DFT results

At the r²SCAN+rVV10 level, the (21-30) ZrAlSc4N4 surface (P6_3/mmc, #194) shows a work function of 2.61 eV.

At the DFT-r2SCAN level, the (100) BiNiLa3 surface (Pnma, #62) shows a work function of 2.62 eV.

According to r²SCAN+rVV10, the (100) surface of Ba2La2GeSe3 (Pmma) has a work function of 2.88 eV.

According to DFT-r2SCAN, the (105) alpha-Ir2NdSi2 surface has a work function of 3.85 eV.

At the DFT-r2SCAN level, the (132) SnLa2O surface (Cmcm, #63) shows a work function of 2.76 eV.

At the DFT-r2SCAN level, the (001) ordered ReGa0.5Al0.5Si surface (Pmma, #51) shows a work function of 3.57 eV.

According to DFT-r2SCAN, the (10-10) Pt2B surface (P6_3/mmc, #194) has a work function of 5.43 eV.

At the DFT-r2SCAN level, the (10-12) surface of LaPd4B (P6/mmm) shows a work function of 3.97 eV.

At the DFT-r2SCAN level, the (310) Al2CrC2 surface (C2, #5) shows a work function of 4.38 eV.

At the DFT-r2SCAN level, the (10-13) surface of Fe2Co3Si (P-3m1) shows a work function of 4.72 eV.

According to DFT-r2SCAN, the (013) dinickel germanide surface (Pnma, #62) (nonmagnetic calculation) has a work function of 4.94 eV.

At the DFT-r2SCAN level, the (110) Pt4ThK surface (F-43m, #216) shows a work function of 2.83 eV.